Computed values

WMo<sub>3</sub>SSe<sub>7</sub> (space group P3m1) by rVV10 => lattice constant a 3.337 Å, cell length c 26.11 Å
ZrRu<sub>35</sub> (space group P-6m2) by DFT-r2SCAN => lattice constant a 8.146 Å, cell length c 8.573 Å